Relaxed structures from a DFT study of Ga on As's site near the interface of Al2O3 on cation-terminated In0.5Ga0.5As(001)

They can include metastable forms and reference structures, such as a clean host or a free molecule. Learned potentials proposed many of the starting structures, and made any amorphous part.

A periodic cell (Al58As47Ga29H2In28O98, charge +3, net moment 1 μB), relaxed in r2SCAN:
262
Lattice="11.849 0 0 0 11.7451 0 0.4268 0.5867 31.418" pbc="T T T"
In 0.484 0.115 0.03
In 6.558 5.606 0.003
Ga 9.126 3.125 0.096
O 7.905 10.603 0.127
Ga 2.663 3.301 0.207
In 11.468 6.592 0.269
In 6.158 0.062 0.446
Ga 8.998 9.279 0.824
Ga 2.943 9.172 0.856
As 4.405 4.726 1.523
As 7.681 1.806 1.668
As 10.285 4.708 1.669
As 7.56 7.462 1.743
As 1.702 1.668 1.839
As 1.585 7.464 1.834
As 10.581 10.773 1.902
As 4.46 10.628 2.017
In 0.07 3.221 3.122
In 5.959 3.267 3.073
Ga 9.053 0.369 3.224
Ga 3.145 6.081 3.184
Ga 8.915 6.072 3.232
In 6.039 8.957 3.278
In 0.132 9.106 3.314
Ga 3.041 0.344 3.39
As 1.718 4.646 4.638
As 7.663 10.545 4.632
As 4.484 1.81 4.72
As 10.335 1.845 4.724
As 7.55 4.635 4.695
As 4.363 7.596 4.74
As 10.315 7.586 4.673
As 1.715 10.554 4.8
In 6.066 0.254 6.125
In 0.129 6.142 6.107
Ga 8.992 9.085 6.13
In 11.916 0.317 6.156
Ga 3.068 3.224 6.153
Ga 8.948 3.237 6.179
In 6.012 6.141 6.165
Ga 3.063 9.089 6.225
As 7.61 1.747 7.643
As 1.69 1.775 7.619
As 4.402 4.691 7.638
As 10.341 4.711 7.605
As 1.669 7.626 7.645
As 7.606 7.646 7.611
As 4.438 10.58 7.638
As 10.327 10.565 7.612
Ga 3.055 0.308 9.069
Ga 8.98 0.271 9.086
In 6.013 3.223 9.096
In 11.938 3.237 9.078
Ga 3.041 6.149 9.076
Ga 8.993 6.187 9.052
In 6.021 9.1 9.099
In 11.91 9.105 9.093
As 10.348 1.755 10.549
As 7.628 4.729 10.527
As 4.412 7.599 10.543
As 1.654 10.614 10.534
As 4.402 1.768 10.561
As 1.659 4.731 10.557
As 10.339 7.611 10.571
As 7.616 10.563 10.571
Ga 3.01 9.09 11.907
In 6.05 0.332 12.016
Ga 3.032 3.261 11.977
Ga 8.992 3.251 11.968
In 6.065 6.194 12.03
Ga 8.962 9.062 12.012
In 11.922 0.307 12.071
In 11.939 6.167 12.078
As 4.383 10.528 13.327
As 1.657 1.884 13.514
As 7.637 1.851 13.462
As 4.425 4.695 13.457
As 10.347 4.66 13.529
As 1.672 7.712 13.5
As 10.295 10.523 13.485
As 7.642 7.624 13.577
Ga 3.058 0.275 14.725
Ga 8.956 0.316 14.873
Ga 3.129 6.276 14.857
In 5.965 9.177 14.883
In 6.001 3.25 14.978
Ga 8.951 6.028 15.027
In 11.85 9.079 15.026
In 11.805 3.19 15.16
Ga 2.082 4.482 16.174
As 1.625 10.729 16.239
As 4.591 1.425 16.256
As 7.413 10.814 16.293
As 4.518 7.6 16.392
As 10.319 1.538 16.529
As 7.631 4.566 16.556
As 10.331 7.502 16.574
Ga 2.865 9.017 17.418
Ga 8.724 9.183 17.52
Ga 3.199 2.736 17.713
In 6.418 6.475 17.841
Ga 8.875 2.827 18.034
In 0.415 0.496 18.054
O 1.478 7.967 18.18
In 6.113 0.404 18.373
O 7.388 8.2 18.416
In 11.904 6.435 18.491
O 1.631 2.147 18.567
O 7.869 1.507 18.952
O 4.438 3.291 18.96
H 9.659 3.748 19.003
O 2.833 10.001 19.08
O 8.759 10.214 19.127
O 3.455 6.005 19.475
O 4.308 0.713 19.569
Al 1.369 9.02 19.603
O 0.705 4.726 19.654
O 5.756 10.295 19.686
Al 4.643 4.815 19.799
O 6.133 5.816 19.811
Al 7.248 9.327 19.808
O 11.506 9.339 19.846
Al 1.161 3.036 20.024
O 11.692 11.781 19.977
Al 10.208 10.685 20.155
Al 4.046 10.795 20.151
O 11.681 6.961 20.533
Al 4.403 2.235 20.614
Al 8.041 1.482 20.785
O 11.497 2.565 20.792
O 6.295 2.181 20.914
O 2.247 8.279 20.938
O 2.613 2.978 21.04
Al 3.132 6.793 20.956
O 9.612 0.523 21.124
O 7.209 8.224 21.217
Al 0.464 5.511 21.251
O 4.788 4.008 21.389
Al 6.227 6.715 21.386
Al 10.994 8.392 21.397
O 9.581 9.575 21.419
O 8.582 3.113 21.505
Al 11.459 0.903 21.672
O 3.204 10.591 21.776
Al 10.31 3.306 21.947
Al 6.729 3.687 21.934
O 2.132 5.648 21.933
O 7.377 11.91 21.926
O 4.566 6.925 21.971
O 4.321 1.153 22.165
O 10.972 4.924 22.244
O 1.296 0.939 22.385
Al 3.086 4.089 22.433
O 6.945 5.439 22.382
O 9.909 7.43 22.513
Al 8.498 8.571 22.532
O 0.366 9.069 22.536
Al 2.182 9.223 22.463
Al 6.008 1.063 22.631
Al 9.013 11.493 22.828
Al 2.887 12.057 22.85
O 10.895 11.444 23.031
O 11.047 2.291 23.207
O 6.532 2.68 23.37
Al 10.296 6.054 23.519
O 1.631 3.757 23.598
O 2.908 8.093 23.634
O 4.18 4.752 23.692
O 8.579 9.974 23.697
Al 1.105 2.061 23.802
Al 3.84 6.56 23.82
Al 11.851 10.247 23.837
O 8.858 1.183 23.948
O 7.621 7.694 23.854
O 1.853 10.354 24.05
Al 7.278 5.996 24.073
O 8.968 5.183 24.248
O 2.834 1.287 24.362
O 11.792 6.368 24.438
O 6.196 12.191 24.386
Al 7.349 1.773 24.622
Al 1.214 5.112 24.739
O 5.327 6.801 24.73
Al 10.344 1.67 24.892
Al 8.207 8.938 25.123
Al 2.448 8.991 25.099
O 12.124 1.447 25.225
Al 5.063 4.624 25.242
O 11.06 9.56 25.243
O 6.822 4.764 25.257
O 2.667 5.941 25.256
O 6.389 9.536 25.409
O 9.511 7.559 25.554
Al 8.565 4.132 25.708
Al 11.443 7.776 25.71
O 10.271 3.349 25.761
Al 3.721 1.449 25.894
Al 5.436 8.147 25.902
Al 6.1 11.21 25.865
O 4.656 3.008 25.971
O 7.858 2.512 26.088
O 1.286 8.322 26.21
O 3.771 8.75 26.215
O 1.069 4.296 26.312
O 9.779 12.234 26.262
O 4.595 11.789 26.553
O 8.627 9.689 26.719
Al 10.316 10.501 26.711
Al 0.764 1.048 26.843
O 4.567 5.344 26.907
Al 2.655 5.098 27.028
O 2.419 1.483 27.131
Al 11.442 3.665 27.082
Al 9.414 6.638 27.057
O 11.179 6.564 27.05
O 6.612 7.455 27.087
O 12.121 11.174 27.068
O 6.969 12.04 27.211
O 8.773 5.019 27.259
Al 8.489 1.251 27.36
Al 2.635 8.092 27.598
Al 4.894 3.652 27.741
O 11.579 2.072 27.873
O 1.954 6.448 27.986
Al 5.635 6.315 28.127
Al 7.667 8.812 28.052
O 3.137 3.802 28.221
O 10.854 9.439 28.221
Al 12.143 6.201 28.446
O 4.202 7.553 28.406
Al 5.438 12.099 28.358
O 4.945 2.084 28.48
O 6.313 4.594 28.477
O 8.9 7.441 28.476
O 6.103 9.695 28.466
O 8.875 2.636 28.554
Al 12.236 10.414 28.625
Al 8.059 4.193 28.717
O 11.77 4.492 28.685
O 1.985 9.519 28.695
Al 3.112 1.946 28.759
O 9.255 12.014 28.802
Al 10.538 1.431 29.21
O 3.736 11.898 29.159
Al 5.221 8.55 29.439
Al 10.028 8.456 29.466
O 8.47 9.471 29.552
O 11.464 7.168 29.688
O 11.756 11.778 29.721
O 6.208 7.092 29.754
Al 3.048 10.464 29.764
Al 8.09 11.133 29.776
O 6.541 12.018 29.836
O 1.759 2.138 29.942
Al 0.652 3.533 30.009
O 8.355 4.725 30.441
O 10.914 2.672 30.579
O 4.203 9.37 30.594
H 4.171 3.264 30.695
O 1.492 4.649 31.075
O 10.496 8.798 31.197
O 2.162 10.778 31.259

A periodic cell (Al58As47Ga29H2In28O98, charge +3, net moment 1 μB), relaxed in r2SCAN:
262
Lattice="11.849 0 0 0 11.7451 0 0.4268 0.5867 31.418" pbc="T T T"
In 0.487 0.116 0.031
Ga 9.128 3.127 0.089
O 7.904 10.6 0.128
Ga 2.667 3.314 0.214
In 11.474 6.595 0.259
In 6.161 0.066 0.44
Ga 2.943 9.176 0.85
Ga 9.007 9.279 0.825
As 4.409 4.751 1.502
As 7.679 1.811 1.656
As 10.286 4.716 1.656
As 7.568 7.465 1.73
As 1.711 1.667 1.817
As 1.585 7.47 1.823
As 10.575 10.789 1.876
As 4.454 10.642 2.005
In 0.079 3.224 3.103
In 5.954 3.281 3.054
Ga 9.052 0.374 3.219
Ga 3.145 6.093 3.178
Ga 8.919 6.081 3.234
In 6.039 8.965 3.259
In 0.12 9.118 3.292
Ga 3.039 0.36 3.39
As 1.714 4.658 4.615
As 7.658 10.554 4.613
As 4.486 1.828 4.705
As 10.332 1.862 4.706
As 7.548 4.641 4.679
As 4.36 7.618 4.722
As 10.319 7.6 4.659
As 1.71 10.559 4.78
In 6.067 0.268 6.117
In 11.915 0.329 6.141
Ga 3.067 3.249 6.144
In 0.127 6.151 6.102
In 6.008 6.157 6.149
Ga 8.987 9.097 6.126
Ga 8.947 3.25 6.179
Ga 3.059 9.105 6.225
As 1.686 1.797 7.597
As 7.611 1.753 7.64
As 4.403 4.711 7.627
As 10.339 4.728 7.601
As 1.667 7.635 7.639
As 7.6 7.656 7.596
As 4.435 10.604 7.629
As 10.323 10.583 7.601
Ga 3.056 0.349 9.058
Ga 8.977 0.281 9.095
In 6.007 3.236 9.087
In 11.929 3.243 9.072
Ga 3.049 6.172 9.08
Ga 8.979 6.196 9.052
In 6.017 9.112 9.091
In 11.906 9.121 9.082
As 1.661 4.736 10.543
As 7.61 4.744 10.53
As 4.42 7.618 10.546
As 1.655 10.649 10.504
As 4.403 1.789 10.571
As 10.348 1.765 10.559
As 10.322 7.636 10.558
As 7.608 10.571 10.571
Ga 3.024 9.146 11.875
In 6.048 0.343 12.023
Ga 3.057 3.315 11.977
Ga 8.963 3.256 11.961
In 11.942 6.196 12.03
Ga 8.952 9.076 12.021
In 11.93 0.309 12.07
In 6.044 6.192 12.059
As 4.397 10.533 13.339
As 1.612 7.819 13.414
As 1.732 1.867 13.518
As 7.621 1.867 13.481
As 4.397 4.723 13.506
As 10.336 4.71 13.507
As 10.279 10.552 13.491
As 7.651 7.617 13.584
Ga 2.975 6.358 14.75
Ga 3.098 11.991 14.789
Ga 8.924 0.314 14.896
In 11.631 2.931 14.872
In 5.975 9.162 14.89
In 5.957 3.223 15.011
In 11.809 9.096 15.031
Ga 8.933 6.028 15.058
As 1.617 10.704 16.249
As 4.579 1.414 16.325
As 7.415 10.797 16.323
As 4.487 7.567 16.368
Ga 2.433 4.801 16.496
As 10.321 1.519 16.592
As 7.605 4.558 16.561
As 10.328 7.49 16.587
Ga 2.866 8.993 17.425
Ga 8.728 9.17 17.527
Ga 3.196 2.797 17.724
In 6.397 6.475 17.845
In 0.471 0.469 18.084
Ga 8.851 2.859 18.055
O 1.484 7.938 18.193
In 6.103 0.406 18.38
O 7.38 8.193 18.415
In 11.875 6.437 18.515
O 1.627 2.152 18.562
O 7.873 1.51 18.955
O 4.479 3.261 18.982
H 9.649 3.776 19.017
O 2.83 9.987 19.081
O 8.763 10.198 19.134
O 3.467 5.969 19.461
O 4.302 0.693 19.589
Al 1.37 9.002 19.608
O 0.699 4.722 19.66
O 5.753 10.28 19.687
Al 4.666 4.788 19.814
O 6.142 5.806 19.816
Al 7.245 9.319 19.81
O 11.508 9.324 19.843
Al 1.161 3.03 20.025
O 11.699 11.767 19.99
Al 10.211 10.676 20.162
Al 4.047 10.777 20.156
Al 4.407 2.214 20.623
O 11.684 6.953 20.551
Al 8.044 1.471 20.791
O 11.497 2.557 20.792
O 6.299 2.163 20.926
Al 3.138 6.77 20.942
O 2.256 8.259 20.936
O 2.617 2.972 21.038
O 9.616 0.514 21.125
O 7.215 8.216 21.218
Al 0.466 5.5 21.264
O 4.795 3.993 21.405
Al 6.235 6.707 21.391
Al 10.996 8.386 21.407
O 9.589 9.567 21.425
O 8.584 3.103 21.508
Al 11.463 0.898 21.682
O 3.206 10.576 21.777
Al 6.732 3.675 21.946
O 2.139 5.634 21.927
O 7.382 11.896 21.93
Al 10.311 3.297 21.951
O 4.568 6.91 21.961
O 4.323 1.14 22.18
O 10.971 4.915 22.25
O 1.301 0.93 22.389
Al 3.09 4.076 22.437
O 6.948 5.429 22.387
O 9.911 7.423 22.518
Al 8.501 8.564 22.535
O 0.376 9.064 22.535
Al 2.19 9.207 22.461
Al 6.012 1.05 22.638
Al 9.016 11.485 22.833
Al 2.888 12.039 22.861
O 10.899 11.435 23.033
O 11.05 2.28 23.207
O 6.535 2.669 23.379
Al 10.295 6.048 23.526
O 1.633 3.751 23.598
O 2.914 8.084 23.634
O 4.18 4.743 23.697
O 8.583 9.966 23.699
Al 1.112 2.053 23.807
Al 3.841 6.55 23.823
Al 11.86 10.243 23.837
O 8.863 1.175 23.949
O 7.622 7.688 23.854
O 1.865 10.35 24.047
Al 7.276 5.991 24.077
O 8.967 5.177 24.251
O 2.835 1.28 24.369
O 11.796 6.362 24.435
O 6.203 12.178 24.39
Al 7.354 1.761 24.629
Al 1.215 5.105 24.741
O 5.332 6.797 24.723
Al 10.347 1.664 24.896
Al 8.208 8.931 25.123
Al 2.455 8.985 25.097
O 12.126 1.442 25.227
Al 5.066 4.612 25.244
O 11.066 9.554 25.24
O 6.824 4.757 25.26
O 2.667 5.936 25.254
O 6.393 9.529 25.406
O 9.515 7.554 25.55
Al 8.567 4.126 25.71
Al 11.448 7.772 25.709
O 10.274 3.345 25.759
Al 3.724 1.442 25.899
Al 5.44 8.14 25.899
Al 6.104 11.201 25.871
O 4.66 2.999 25.973
O 7.863 2.507 26.091
O 1.291 8.318 26.206
O 3.776 8.744 26.213
O 1.072 4.29 26.312
O 9.781 12.229 26.264
O 4.598 11.782 26.555
O 8.63 9.684 26.716
Al 10.319 10.497 26.709
Al 0.766 1.044 26.845
O 4.57 5.34 26.903
Al 2.658 5.094 27.028
O 11.183 6.559 27.046
O 2.422 1.48 27.133
Al 11.444 3.66 27.083
Al 9.417 6.634 27.055
O 6.616 7.448 27.082
O 12.126 11.168 27.063
O 6.973 12.038 27.211
O 8.776 5.016 27.257
Al 8.492 1.248 27.366
Al 2.638 8.087 27.596
Al 4.897 3.649 27.743
O 11.578 2.067 27.87
O 1.956 6.445 27.983
Al 7.669 8.809 28.05
Al 5.638 6.312 28.124
O 3.141 3.8 28.22
O 10.856 9.437 28.217
Al 12.146 6.197 28.443
O 4.204 7.548 28.404
Al 5.44 12.096 28.359
O 4.948 2.081 28.482
O 6.314 4.593 28.476
O 8.903 7.439 28.472
O 6.102 9.692 28.455
O 8.872 2.635 28.556
Al 0.39 10.411 28.622
Al 8.06 4.192 28.716
O 11.772 4.489 28.683
O 1.988 9.515 28.689
Al 3.113 1.945 28.76
O 9.259 12.013 28.805
Al 10.548 1.424 29.212
O 3.738 11.896 29.158
Al 5.222 8.55 29.433
Al 10.03 8.455 29.463
O 8.47 9.469 29.548
O 6.216 7.097 29.745
O 11.467 7.168 29.68
O 11.764 11.777 29.714
Al 3.049 10.463 29.76
Al 8.094 11.131 29.778
O 6.544 12.013 29.832
O 1.759 2.14 29.934
Al 0.655 3.533 30.011
O 8.357 4.73 30.436
O 10.917 2.672 30.577
O 4.206 9.371 30.589
H 4.171 3.281 30.692
O 1.49 4.654 31.075
O 10.501 8.799 31.19
O 2.158 10.773 31.25
In 6.993 6.202 31.414

A periodic cell (Al58As47Ga29H2In28O98, charge +3, net moment 1 μB), relaxed in r2SCAN:
262
Lattice="11.849 0 0 0 11.7451 0 0.4268 0.5867 31.418" pbc="T T T"
In 0.493 0.11 0.034
Ga 9.127 3.122 0.09
O 7.903 10.593 0.133
Ga 2.672 3.309 0.217
In 11.473 6.583 0.264
In 6.156 0.054 0.443
Ga 2.942 9.165 0.848
Ga 9.005 9.27 0.831
As 4.406 4.742 1.504
As 7.676 1.801 1.654
As 10.279 4.707 1.659
As 7.561 7.458 1.731
As 1.707 1.663 1.819
As 1.583 7.46 1.823
As 10.575 10.778 1.879
As 4.449 10.631 2.007
In 0.065 3.211 3.104
In 5.949 3.268 3.055
Ga 9.045 0.358 3.219
Ga 3.136 6.078 3.182
Ga 8.909 6.071 3.232
In 6.029 8.951 3.261
In 0.118 9.106 3.295
Ga 3.031 0.35 3.388
As 1.701 4.641 4.616
As 7.647 10.54 4.614
As 4.477 1.818 4.706
As 10.319 1.848 4.708
As 7.537 4.631 4.678
As 4.349 7.605 4.724
As 10.309 7.589 4.657
As 1.702 10.55 4.781
In 6.054 0.252 6.114
In 11.9 0.313 6.141
Ga 3.052 3.231 6.146
In 0.114 6.137 6.099
Ga 8.976 9.083 6.124
Ga 8.929 3.235 6.177
In 5.994 6.141 6.15
Ga 3.044 9.088 6.225
As 7.588 1.742 7.64
As 1.676 1.771 7.601
As 4.381 4.701 7.627
As 10.323 4.713 7.595
As 1.648 7.622 7.637
As 7.589 7.641 7.597
As 4.42 10.588 7.628
As 10.307 10.569 7.601
Ga 3.031 0.307 9.069
Ga 8.963 0.272 9.089
In 5.972 3.216 9.086
In 11.916 3.227 9.06
Ga 3.029 6.163 9.079
Ga 8.966 6.179 9.051
In 6.003 9.1 9.086
In 11.887 9.105 9.085
As 10.342 1.748 10.544
As 1.637 4.728 10.539
As 7.593 4.715 10.515
As 4.397 7.614 10.547
As 1.62 10.619 10.533
As 4.359 1.774 10.572
As 10.313 7.611 10.563
As 7.591 10.561 10.564
Ga 8.971 3.243 11.944
Ga 2.997 9.121 11.903
In 6.005 0.319 12.003
Ga 2.954 3.248 11.983
In 6.036 6.177 12.025
In 11.909 6.151 12.049
Ga 8.934 9.058 12.002
In 11.925 0.332 12.095
As 7.626 1.824 13.418
As 4.343 10.551 13.359
As 4.409 4.639 13.473
As 10.291 4.682 13.504
As 1.623 7.719 13.489
As 10.282 10.512 13.459
As 1.598 1.926 13.576
As 7.596 7.635 13.566
Ga 3.345 6.457 14.623
Ga 3.047 0.341 14.759
Ga 8.893 12 14.834
In 5.919 9.163 14.898
In 6.055 3.215 14.97
Ga 8.917 6.062 15.006
In 11.837 9.126 15.041
In 11.676 3.239 15.16
As 4.663 1.411 16.268
As 1.617 10.767 16.253
As 7.383 10.779 16.303
As 10.223 1.483 16.473
As 4.484 7.548 16.454
As 7.651 4.571 16.553
As 10.299 7.542 16.551
Ga 1.39 3.901 17.198
Ga 2.845 9.042 17.408
Ga 3.644 3.179 17.491
Ga 8.715 9.194 17.517
In 6.47 6.459 17.873
In 0.316 0.52 18.015
Ga 8.875 2.791 18.024
O 1.477 7.989 18.187
In 6.12 0.407 18.363
O 1.345 2.334 18.392
O 7.382 8.213 18.428
In 11.848 6.518 18.458
O 7.866 1.503 18.972
O 4.7 3.34 18.958
H 9.701 3.702 18.971
O 2.856 10.007 19.078
O 8.773 10.218 19.13
O 3.525 6.003 19.479
O 4.324 0.728 19.572
O 0.712 4.737 19.588
Al 1.39 9.042 19.61
O 5.767 10.308 19.692
Al 7.257 9.344 19.819
Al 4.731 4.846 19.853
O 6.204 5.847 19.857
O 11.527 9.358 19.857
Al 1.144 3.03 20.01
O 11.698 11.809 19.968
Al 4.061 10.812 20.15
Al 10.221 10.697 20.161
O 11.667 6.964 20.511
Al 4.444 2.237 20.603
Al 8.051 1.484 20.801
O 11.503 2.589 20.817
O 2.64 2.973 20.949
Al 3.152 6.792 20.949
O 2.259 8.274 20.936
O 6.318 2.186 20.952
O 9.625 0.534 21.133
Al 0.464 5.514 21.212
O 7.225 8.253 21.236
O 4.79 3.999 21.414
Al 6.257 6.745 21.428
Al 11.007 8.4 21.399
O 9.599 9.586 21.424
O 8.595 3.12 21.525
Al 11.467 0.917 21.684
O 3.211 10.596 21.77
O 2.134 5.629 21.886
O 7.392 11.91 21.938
Al 10.318 3.319 21.975
Al 6.765 3.689 21.971
O 4.578 6.921 21.977
O 4.331 1.164 22.168
O 10.985 4.939 22.233
O 1.312 0.957 22.378
Al 3.1 4.083 22.407
O 6.952 5.444 22.409
O 9.925 7.439 22.513
Al 8.519 8.584 22.541
O 0.383 9.068 22.535
Al 2.198 9.222 22.463
Al 6.019 1.069 22.642
Al 9.027 11.498 22.838
Al 2.899 12.061 22.847
O 10.916 11.447 23.031
O 11.057 2.295 23.222
O 6.544 2.683 23.399
Al 10.305 6.062 23.522
O 1.65 3.753 23.574
O 2.922 8.091 23.63
O 4.181 4.749 23.695
O 8.602 9.98 23.707
Al 1.12 2.06 23.811
Al 3.858 6.559 23.834
Al 11.865 10.246 23.838
O 7.641 7.7 23.853
O 8.872 1.183 23.957
O 1.869 10.355 24.045
Al 7.278 6.01 24.098
O 8.979 5.186 24.251
O 2.843 1.282 24.365
O 11.806 6.367 24.433
O 6.206 12.185 24.391
Al 7.362 1.762 24.641
Al 1.229 5.11 24.726
O 5.356 6.812 24.718
Al 10.356 1.67 24.906
Al 8.222 8.939 25.128
Al 2.462 8.99 25.095
O 12.137 1.443 25.23
Al 5.078 4.586 25.233
O 2.674 5.949 25.248
O 11.073 9.558 25.241
O 6.833 4.759 25.265
O 6.406 9.534 25.406
O 9.526 7.558 25.553
Al 8.579 4.131 25.711
Al 11.459 7.774 25.71
O 10.285 3.351 25.762
Al 3.731 1.433 25.899
Al 5.453 8.149 25.903
Al 6.111 11.204 25.871
O 4.673 2.985 25.968
O 7.875 2.512 26.097
O 1.3 8.322 26.205
O 3.785 8.748 26.207
O 1.087 4.287 26.295
O 9.79 12.232 26.269
O 4.603 11.774 26.556
O 8.641 9.687 26.721
Al 10.329 10.499 26.714
Al 0.774 1.043 26.849
O 4.58 5.332 26.886
Al 2.669 5.095 27.02
O 11.195 6.559 27.046
O 2.431 1.477 27.133
Al 11.461 3.663 27.08
Al 9.43 6.636 27.057
O 6.631 7.447 27.077
O 12.135 11.168 27.065
O 6.979 12.042 27.208
O 8.785 5.019 27.259
Al 8.5 1.25 27.372
Al 2.647 8.088 27.591
Al 4.905 3.645 27.738
O 11.586 2.069 27.869
O 1.967 6.445 27.976
Al 5.649 6.308 28.114
Al 7.679 8.808 28.052
O 3.15 3.8 28.212
O 10.866 9.437 28.22
Al 12.158 6.199 28.445
O 4.216 7.543 28.391
Al 5.447 12.094 28.361
O 4.955 2.079 28.48
O 6.321 4.59 28.468
O 8.913 7.44 28.474
O 6.108 9.686 28.451
O 8.879 2.636 28.558
Al 0.401 10.41 28.624
Al 8.067 4.193 28.716
O 11.79 4.489 28.677
O 1.999 9.514 28.685
Al 3.121 1.945 28.762
O 9.266 12.015 28.809
Al 10.556 1.426 29.214
O 3.746 11.895 29.16
Al 5.229 8.544 29.429
Al 10.038 8.455 29.467
O 8.478 9.469 29.549
O 6.222 7.09 29.74
O 11.478 7.168 29.681
O 11.771 11.777 29.714
Al 3.058 10.459 29.759
Al 8.103 11.131 29.784
O 6.551 12.008 29.832
O 1.764 2.138 29.931
Al 0.662 3.532 30.011
O 8.358 4.727 30.436
O 10.922 2.674 30.575
O 4.211 9.362 30.585
H 4.171 3.272 30.691
O 1.497 4.652 31.075
O 10.501 8.79 31.195
O 2.161 10.765 31.246
In 6.991 6.197 31.415
